## TaVSiC3 (space group No. 156)
DFT-PBEsol results
elastic constant C33: 382.0 GPa
elastic constant C44: 38.13 GPa
Poisson's ratio νH in the Hill approximation: 0.342
aggregate compressional wave velocity VP: 6.744 km/s
aggregate shear-wave velocity VS: 3.307 km/s
Debye characteristic temperature from elastic data: 486.3 K